Calculations on V3B4(001) grown on Si3Ge(112) [diamond structure (110)] with r2SCAN+rVV10 yield a shortest nearest-neighbour distance across the interface of 2.14 Å and a dipole-induced potential shift at the interface of -1.19 eV.
Calculations on ZrS3(001) grown on HfSe3(001) with r2SCAN+rVV10 yield a separation work of 0.33 J/m2, a shortest nearest-neighbour distance across the interface of 3.72 Å and a dipole-induced potential shift at the interface of 0.01 eV.
Calculations on C in place of Ge at the interface of NiGe(010) on Ge(001) (1.55×10¹⁴ per cm²) with HSE06 hybrid DFT (remark: an idealized interface; the same calculation in r2SCAN failed its lab check) yield an electron SBH of 0.64 eV and a hole barrier height of 0.11 eV.
With r2SCAN+rVV10 with HSE06 band edges, we obtain for Fm-3m Co2MnSi(211) on Pnma SrCaSi(001) (remark: this method failed a lab check: a barrier's change between two metals on one substrate) an n-type Schottky barrier height of 0.51 eV and a p-type Schottky barrier height of 0.33 eV.
With r2SCAN+rVV10 with HSE06 band edges, we obtain for BeO(10-10) covered by Rh2P(100) (remark: this method failed a lab check: a barrier's change between two metals on one substrate) an n-type Schottky barrier height of 5.12 eV and a p-type Schottky barrier height of 4.47 eV.
Calculations on Si2CN4(100) grown on TiAl(101) with r2SCAN+rVV10 (remark: an idealized interface; this method failed its lab check) yield an inverse interfacial capacitance density in the optical limit of -2.4 m²/F and an EOT adder in the frozen-ion approximation of -0.8 Å.
Calculations on crystalline Ni on amorphous Al2O3 with 2 O/nm² between them with r2SCAN with HSE06 band edges (remark: a learned potential made the glass; doubtful) yield a p-type Schottky barrier height of 3.165 eV.
With r2SCAN meta-GGA, we obtain for NbNi3 on AlN(0001) a specific interfacial energy of 2.44 J/m2.
With HSE06 + spin-orbit coupling, we obtain for the interface of AlAs0.6875P0.3125 with In0.3125Ga0.6875As on GaAs(001) a conduction band offset (In0.3125Ga0.6875As relative to AlAs0.6875P0.3125) of -0.259 eV, a valence band offset (AlAs0.6875P0.3125 relative to In0.3125Ga0.6875As) of -0.792 eV, a calculated E_g(AlAs0.6875P0.3125) of 1.930 eV and a calculated E_g(In0.3125Ga0.6875As) of 0.878 eV.
With r2SCAN+rVV10 with HSE06 band edges, we obtain for As2Se3(010) covered by TbHg(110) (remark: this method failed a lab check: a barrier's change between two metals on one substrate; 4f levels left out) an n-type Schottky barrier height of 0.93 eV and a p-type Schottky barrier height of 1.03 eV.
With r2SCAN with HSE06 band edges, we obtain for Sc3CoC4/4H-SiC(000-1) (remark: this method failed its lab check) an n-type Schottky barrier height of 0.90 eV and a p-type Schottky barrier height of 2.24 eV.
Experimentally, AlSb (F-43m) has a band gap of 1.65 eV (300 K). With dielectric-dependent hybrid r2SCAN, we obtain for cubic aluminium antimonide (AlSb) [F-43m, no. 216] a calculated band gap with SOC of 1.70 eV.